{"compound": "pristine monoclinic HfO2(001)", "system": "O atom (bonded to H and C, and to Hf of the surface; donating an H bond to O) of intact adsorbed acetic acid, adsorbate coverage of 0.95 per nm²", "method": "PBEsol ΔSCF on r2SCAN+rVV10 geometries", "remark": "its lab check passed, but had no case like this; the surface is metastable, as it has a lower form; at best metastable, as a reacted form is lower; a bond of the surface opens", "E_B(O 1s) (adsorbate-free surface E_vac = 0, calibrated to one experimental line) [eV]": 538.71, "oxygen 1s core-electron binding energy shift (ΔCEBE) from the same level in the substrate [eV]": 2.53}
{"compound": "SiO2 (amorphous, 4.1 surface OH per nm²)", "system": "surface O atom (bonded to H and Si, and to Ga of the adsorbate; donating an H bond to O; 0.1 Å below the adsorbate-free surface's top heavy atom) beside intact adsorbed GaCl3, adsorbate coverage of 0.69 per nm²", "method": "HSE06 ΔSCF on r2SCAN+rVV10 geometries", "remark": "its lab check passed, but had no case like this; one small patch, and a learned potential made the glass; the surface is metastable, as it has a lower form", "E_B(O 1s) (adsorbate-free surface E_vac = 0, calibrated to one experimental line) [eV]": 539.02, "oxygen 1s core-electron binding energy shift (ΔCEBE) from the same level in the substrate [eV]": 0.85}
{"compound": "hydroxylated α-Al2O3(0001) slab carrying 15.3 bridging OH groups per square nanometer of surface", "system": "surface O atom (bonded to H and 2 Al, and to Ti of the adsorbate; 0.1 Å above the adsorbate-free surface's top heavy atom; one of 2 alike) beside the adsorbed product of the step O-H* + Ti(OiPr)4 → O-Ti(OiPr)3* + iPrOH, adsorbate coverage of 0.73 per nm²", "method": "r2SCAN ΔSCF on r2SCAN+rVV10 geometries", "remark": "its lab check passed, but had no case like this; the product may have lower forms", "E_B(O 1s) (adsorbate-free surface E_vac = 0, calibrated to one experimental line) [eV]": 536.03, "oxygen 1s core-electron binding energy shift (ΔCEBE) from the same level in the substrate [eV]": 1.79, "O 1s initial-state shift vs. the substrate line [eV]": 1.36, "final-state contribution to the O 1s core-level shift relative to the substrate peak [eV]": 0.43}